{"compound": "a-SiCN:H with 39 at.% H (modeled as Si36N22C28H54)", "system": "reaction Si-N + H2S → Si-SH + H-N of one molecule with one Si-N bond, at one 1.71 Å bond picked for a low transition state, with the attacked Si bonded to 4 N, and the leaving N to 1 H and 2 Si at angles of 112° and 127° to the bond", "method": "PBE0-D3(BJ) on r²SCAN+rVV10 geometries", "remark": "the same calculation in r2SCAN+rVV10 missed its lab check on reaction energies; the glass is a bond-switching model; the attacked bond doesn't fully break; the product is barely a minimum", "E(product) − E(empty glass) − E(free molecule) [eV]": 0.03}